Calculated properties

When elpasolite MoNaCs₂Cl₆ is calculated with DFT (PBE), the largest site-resolved magnetic moment is 2.00 μB, the μ_0M_s is 0.00 T and the energy advantage of parallel spin alignment over the best alternative arrangement is -5 meV per magnetic atom.

When Ir₃O₇ [Immm, #71] is calculated with DFT (r2SCAN) (remark: the magnetic order is undecided), the largest site-resolved magnetic moment is 0.77 μB, the μ_0M_s is 0.09 T, the abs((N_↑ − N_↓)/(N_↑ + N_↓)) at EF is 1 % and the energy advantage of parallel spin alignment over the best alternative arrangement is -9 meV per magnetic atom.